{"compound": "hafnium zirconate", "space_group": "Pc", "system": "(Ta(Hf) + Hᵢ) complex, net magnetization 1 μB (q = +1), 0 μB (q = 0), metastable geometry for q = +1", "method": "HISS", "remark": "one charge is never the lowest (negative U); a lower electronic state was found; such values missed their lab check", "ΔE_rel at q = +1, initial geometry q = 0 [eV]": 2.83, "ΔE_rel at q = 0, initial geometry q = +1 [eV]": 3.22}
{"compound": "proton bound to O at the head-to-tail 90° domain wall on (011) in polar orthorhombic (Pca21) Hf0.5Zr0.5O2", "system": "a twin that exchanges b and c, by the operation (a,c,b), cations ordered in planes that alternate along a, charge +1, defect at (0.25, 0.75, 0.75) of the non-polar parent's cell, 3-fold O site, one defect per 75 Å² of wall, wall moving with oxygen staying in its cation tetrahedron", "method": "LDA on r2SCAN+rVV10 geometries", "remark": "not checked against measurements", "clean-wall barrier for an equal wall area [eV]": 0.088}
{"compound": "c-boron monoarsenide", "system": "(Si(As) + Hᵢ) complex, charge 0, Cs symmetry, local vibrational mode: the 5th highest of 9, mostly of atoms other than the defect's H and Si", "method": "r2SCAN", "remark": "may lie within the host's longitudinal optical band", "harmonic frequency shift Δω for ¹⁰B relative to ¹¹B at a boron site 2.00 Å away from the defect's silicon [cm⁻¹]": 9.5}
{"compound": "non-crystalline In–Ga–Zn oxide with [In]:[Ga]:[Zn] = 10:1:1", "system": "In atom (bonded to 6 O; 3.62 Å from the defect) at interstitial H (charge +1; as a hydroxyl; nearest metals In at 2.7 Å, In at 2.7 Å, In at 2.7 Å, In at 3.2 Å and In at 3.2 Å)", "method": "HSE06 on r2SCAN geometries", "remark": "such values missed their lab check, which had only other elements; a learned potential made the glass; the structure isn't a minimum in HSE06", "¹¹⁵In NQCC (C_Q) [MHz]": -175}
{"compound": "wurtzite Al0.75Sc0.25N with Zn on 2.08% of the cation sites and Hf on 2.08% of the cation sites", "system": "stress-free, one quasi-random Al34Sc12HfZnN48 cell, uniform polarization reversal through the layered hexagonal structure", "method": "HSE06 on r2SCAN+rVV10 geometries", "calculated bandgap (at the transition state) [eV]": 3.15}
{"compound": "zinc-blende GeSi", "system": "W(Ge), ordered host, 1×10²⁰ defects per cm³ in charge state -2, excluding free-carrier scattering", "method": "HSE06 (partly with r2SCAN force constants) + T-matrix and Boltzmann transport", "remark": "the same calculation in r2SCAN missed its lab check on dopants that give free carriers; from a small supercell, whose images affect the defect strongly; the real, disordered material conducts heat much less well", "mean phonon-defect scattering rate at 0.5 THz (mass perturbation only) [ns⁻¹]": 0.023, "mean phonon-defect scattering rate at 1 THz (mass perturbation only) [ns⁻¹]": 0.49, "mean phonon-defect scattering rate at 1.5 THz (mass perturbation only) [ns⁻¹]": 4.3, "mean phonon-defect scattering rate at 2 THz (mass perturbation only) [ns⁻¹]": 50, "mean phonon-defect scattering rate at 3 THz (mass perturbation only) [ns⁻¹]": 57, "mean phonon-defect scattering rate at 4 THz (mass perturbation only) [ns⁻¹]": 36}
{"compound": "Si_Sn-doped Zn₂SnO₄ (P₄₁₂₂) at 25% site fraction, 3.1×10²¹ Si/cm³", "system": "neutral dopants in a periodic supercell, undoped r2SCAN lattice parameters, without SOC", "method": "r2SCAN", "remark": "not checked against measurements", "zone-folding-corrected conduction-band group velocity relative to the undoped band's, at the Fermi level that one electron per dopant would give": 0.99, "conduction-band unfolding weight at the nominal Fermi energy for one electron per impurity [%]": 92, "Si character of the conduction band at the Fermi level corresponding to one electron per dopant [%]": 1.2, "contribution of the replaced host atom to the conduction band before doping, at the Fermi level for one electron per dopant [%]": 5.5}
{"compound": "gas-phase ion-pair formation e⁻ + AlMe2(hmds) → AlMe(hmds)⁺ (rearranged) + CH3⁻ + e⁻", "system": "hmds: bis(trimethylsilyl)amido", "method": "r2SCAN-D4//ωB97X-D3(BJ)", "remark": "not checked against measurements", "thermodynamic threshold energy at 0 K [eV]": 8.82}
{"compound": "am-In₂O₃", "system": "O atom (bonded to 3 In; 3.13 Å from the defect) at interstitial H (charge +1; as a hydroxyl; nearest metals In at 2.4 Å, In at 2.6 Å, In at 2.7 Å, In at 2.9 Å and In at 3.0 Å)", "method": "LAK on r2SCAN geometries", "remark": "such values missed their lab check; a learned potential made the glass", "¹⁷O quadrupolar coupling constant C_Q [MHz]": 4.13}
{"compound": "hydroxylated monoclinic HfO2(001), with 7.6 bridging OH per nm²", "system": "F atom (bonded to C; F-C 1.34 Å; one of 3 alike) of intact adsorbed hexafluoroacetylacetone (enol), coverage 0.95 per nm²", "method": "PBEsol ΔSCF on r2SCAN+rVV10 geometries", "remark": "its lab check passed, but had no case like this; at best metastable, as a reacted form is lower", "BE(F 1s) relative to E_vac of the surface prior to adsorption (single-line experimental calibration) [eV]": 693.10}
{"compound": "hexagonal lanthanum sesquioxide", "system": "(Sr(La) + Y(La)) complex, charge 0, spin 1/2, about C1 symmetry, nucleus: Y with 6 O at 2.21 to 2.47 Å, part of the defect, 2.42 Å from the atom with the most spin", "method": "HSE06", "remark": "a lower, rearranged state exists", "Voronoi spin population of the atom [electrons]": -0.015, "s contribution to the site's PAW-sphere spin magnetisation [electrons]": -0.002, "atomic p spin population ρp (PAW sphere) [electrons]": -0.007, "d-orbital spin population in the atom's PAW sphere [electrons]": -0.015, "f-orbital spin population in the atom's PAW sphere [electrons]": 0.001}
{"compound": "free-standing graphene membrane with a 21.8° 5-7 tilt grain boundary and one Cl atom", "system": "saddle-point configuration for penetration", "method": "r2SCAN+rVV10", "remark": "bonds of the sheet break open", "separation from the middle plane of the host sheet [Å]": 0.17, "Bader charge on Cl [e]": -0.14, "magnetic moment of Cl inside the projector-augmented-wave sphere [μ_B]": 0.00, "distance d(Cl–C) from the guest Cl to the sheet's closest C [Å]": 1.59, "max. atomic displacement (sheet) [Å]": 1.76, "energy cost of deforming the sheet [eV]": 7.89}
{"compound": "H–Si(100)(2×1) with one Si–H bond per dimer atom", "system": "band of the antisymmetric C-H stretch of CH3 bonded to O (6 modes per cell) at the reacting site after the step Si-H* + Hf(OMe)4 → Si-Hf(OMe)3* + MeOH, cell covering 1.2 square nanometres", "method": "rev-vdW-DF2", "remark": "not checked against measurements; the product may have lower forms", "IR intensity per cell with the field normal to the surface [km/mol]": 54}
{"compound": "thermal ALD of Mo on Mo(111) using CpMo(CO)2(η3-C3H5) followed by O₂", "system": "doses: 10 Pa for 2 s then 100 Pa for 10 s, with 5 s purges", "method": "a mean-field microkinetic model on optB88-vdW//rev-vdW-DF2 (worse than guessing on published processes)", "remark": "this model missed its lab check; the growth of metal is probably false, as such processes give oxides; the precursor already loosens a ligand as it lands; the model has no sink for the precursor's carbon, so any that stays limits growth; no sign that the precursor is stable; saturation is unsure, as dense layers rebuild the surface", "maximum deposition temperature within the ALD window, scanned from 50 to 400 °C [°C]": 400}
{"compound": "tetragonal (P42/nmc) HfO2 with Al on 12.5% of the cation sites and Mo on 6.25% of the cation sites", "system": "stress-free, one quasi-random Hf26Al4Mo2O64 cell", "method": "PBEsol", "remark": "not checked against measurements; the tetragonal cell is distorted, and is tetragonal only on average", "average high-frequency dielectric constant ε∞": 5.16}
{"compound": "gaseous AsMe2(OtBu)", "system": "name: (tert-butoxy)dimethylarsine", "method": "B2GP-PLYP-D3(BJ)//ωB97X-D3(BJ)", "remark": "not checked against measurements", "vertical ionization energy [eV]": 8.46, "AIE [eV]": 7.88}
{"compound": "the sublimation 1/2 Ga2(C5H12N3)2(NMe2)4(s) → GaC9H24N5(g) (C5H12N3 has SMILES CN(C)C(=[N-])N(C)C)", "system": "molecular crystal, space group P-1, 2 formula units per primitive cell, hypothetical packing copied from the Al analogue, an ordered model of a disordered crystal", "method": "rev-vdW-DF2", "remark": "this method missed its lab check on differences between like compounds; this functional's sublimation energies depend on the pseudopotentials", "energy of sublimation in the static-lattice approximation [kJ mol⁻¹]": 180.2, "enthalpy of sublimation at 298 K, estimated as the static sublimation energy minus 2RT [kJ mol⁻¹]": 175.3}
{"compound": "bare Cu(110)", "system": "ordered monolayer of the carboxylic acid C9H18O2 (R-COOH → RCOO* + ½ H2, R = octyl), 4.46 molecules per nm², 2 per cell", "method": "r2SCAN+rVV10 on rev-vdW-DF2 geometries", "remark": "this kind of calculation missed its lab check; such changes were mostly too negative; a thicker slab binds a little more weakly", "work-function modification Δϕ due to the coating [eV]": -0.30}
{"compound": "amorphous indium-zinc oxide (1:5 In:Zn)", "system": "Zn atom (bonded to 4 O; 2.44 Å from the defect) at interstitial H (charge +1; as a hydroxyl; nearest metals Zn at 2.3 Å, Zn at 2.4 Å, Zn at 2.8 Å, Zn at 2.8 Å and Zn at 2.8 Å)", "method": "r2SCAN", "remark": "such values missed their lab check; a learned potential made the glass", "⁶⁷Zn quadrupole coupling constant (C_Q) [MHz]": -25.5, "electric field gradient asymmetry parameter": 0.77}
{"compound": "bare (110) surface of RuO₂", "system": "ordered monolayer of the carboxylic acid C5H10O2 (R-COOH → RCOO* + H*, R = butyl, H* on a surface anion), areal density 5.1 nm⁻², 2-molecule supercell", "method": "BEEF-vdW on rev-vdW-DF2 geometries", "remark": "not checked against measurements; r2SCAN+rVV10's magnetism here may be an artefact; not every molecule is bonded to the surface; protons moved, so the layer isn't quite the equation's product; without spin, though the layer may be magnetic", "grafting energy per molecule from the vapour onto the ungrafted surface (favourable when negative) [eV]": -1.68}
{"compound": "amorphous Ga-Zn oxide (Ga:Zn = 1:2)", "system": "Ga atom (bonded to 4 O at 1.83 to 1.87 Å) (the highest in coupling of 3 such), defect-free, quenched sample 5", "method": "LAK on r2SCAN geometries", "remark": "such values missed their lab check; a learned potential made the glass", "⁷¹Ga NMR quadrupolar coupling parameter C_Q [MHz]": 16.1}
{"compound": "decomposition of adsorbed CH₃CH(CH₂)CH₃ to adsorbed CH₃C(CH₂)CH₃ and adsorbed H on aluminum-terminated θ-CuAl₂(001) with 8.2 preadsorbed nitrogen atoms per square nanometer", "system": "1.46 nm² of surface per periodic cell", "method": "optB88-vdW//rev-vdW-DF2", "remark": "the same calculation in rev-vdW-DF2 missed its lab check on clean surfaces' barriers; the surface itself rearranges; the layer rearranges into a higher form than its reference, and a lower one may exist; the layer rearranges into a lower form than its reference; the layer has a lower arrangement that the search missed; the search may have missed a lower arrangement of the layer; may include a further rebuilding of the surface", "reverse activation energy relative to the separately adsorbed products [eV]": 1.15}
{"compound": "amorphous indium-zinc oxide (1:2 In:Zn)", "system": "Zn atom (bonded to 4 O; to 5 O without the defect; 2.44 Å from the defect) at an O vacancy (charge 0; the missing O was bonded to 2 In and 2 Zn; nearest metals In at 1.7 Å, Zn at 2.1 Å, Zn at 2.4 Å, In at 2.6 Å and Zn at 3.2 Å)", "method": "HSE06 on r2SCAN geometries", "remark": "such values missed their lab check; a learned potential made the glass; it may ionize in a larger cell", "⁶⁷Zn quadrupole coupling constant (C_Q) [MHz]": 23.9}
{"compound": "clean ruthenium (0001) surface", "system": "ordered monolayer of the amine C10H6F17N (R-NH2 → RNH2*, R = 1H,1H,2H,2H-perfluorodecyl), areal density 2.65 nm⁻², 1-molecule supercell", "method": "rev-vdW-DF2", "no. of gauche bonds in tails [per cell]": 0, "average number of bonds to the surface [per molecule]": 1, "length of the bond between the molecule's nitrogen atom and the surface ruthenium atom [Å]": 2.23}